First-principles data

crystal, space group, case, method, "calculated direct gap Eg,dir [eV]"
InAlPAs, Pmm2, "+1.5% biaxial strain in the (001) plane, other dimensions held", HSE06@PBE, 1.644